Simulation summary

Task: estimate the LAK on r²SCAN geometries result for an O atom (neighbours Ga at 1.78 Å (which has 2 O), Zn at 1.94 Å (4 O), Zn at 1.96 Å (4 O); 2.9 Å from the defect) at an O vacancy holding one H (charge 0; as H on metal; the missing O was bonded to 2 Ga and 1 Zn; nearest metals Ga at 1.7 Å, Ga at 1.8 Å, Zn at 3.1 Å, Zn at 3.4 Å and In at 3.8 Å) in low-density amorphous InGaZnO₄ (5.24 g/cm³) (remark: not checked against measurements; a learned potential made the glass; this form is never the stable one in HSE06).
Answer: ¹⁷O Fermi contact term -30.9 MHz, principal ¹⁷O hyperfine coupling constant of smallest magnitude -16.3 MHz, intermediate-magnitude principal component of the oxygen-17 hyperfine interaction -16.9 MHz and principal value of A(¹⁷O) with the largest magnitude -59.5 MHz